Computed values

Compound	Case	Theory	Remark	Initial-state Ga 1s binding-energy shift (relative to its element's mean in the defect-free film) [eV]	Initial-state Ga 1s binding-energy shift (relative to the same atom without the defect) [eV]
amorphous InGaZnO4 with a low mass density of 5.24 g cm⁻³	Ga atom (bonded to 4 O; 2.69 Å from the defect) at interstitial H (charge -1; as a hydroxyl; nearest metals Zn at 2.5 Å, Ga at 2.7 Å, In at 2.9 Å, Ga at 3.3 Å and Ga at 3.6 Å)	r2SCAN meta-GGA	not checked against measurements; a learned potential made the glass; metals trap two of the electrons, and in HSE06 such forms are almost never as stable as charge +1; includes a lasting rearrangement of the glass; without the cell's charged background, about 0.2 eV higher per unit of positive charge; with the core hole its sign may differ	-0.01	-0.04